Task: estimate the r²SCAN result for orthorhombic ordered MgSn0.5Ge0.5N2 in No. 31.
Answer: lattice thermal conductivity along a at 300 K by the Boltzmann equation in r2SCAN 58.89 W/(m K), lattice thermal conductivity along b at 300 K by the Boltzmann equation in r2SCAN 42.19 W/(m K), lattice thermal conductivity along c at 300 K by the Boltzmann equation in r2SCAN 54.83 W/(m K), free path beyond which half of the heat is carried at 300 K by the Boltzmann equation in r2SCAN 389.5 nm, mean lattice thermal conductivity with one isotope of each element at 300 K by the Boltzmann equation in r2SCAN 57.39 W/(m K) and share of the heat-carrying phonons' scattering that is by four-phonon collisions at 300 K by the Boltzmann equation in r2SCAN 2.0 %

Task: estimate the Boltzmann equation in r2SCAN+rVV10 result for tetragonal ordered Cd0.5Zn0.5GeAs2 in No. 82.
Answer: share of the lattice thermal conductivity that is tunnelling between modes at 300 K by the Boltzmann equation in r2SCAN 1.06 %, ratio of the best direction's lattice thermal conductivity to the worst's at 300 K by the Boltzmann equation in r2SCAN 1.02, lattice thermal conductivity in its worst direction at 300 K by the Boltzmann equation in r2SCAN 9.98 W/(m K), mean width of the phonons, as a share of their frequency, at 300 K by the Boltzmann equation in r2SCAN 1.11 % and mean lattice thermal conductivity in r2SCAN with dispersion forces at 300 K 10.03 W/(m K)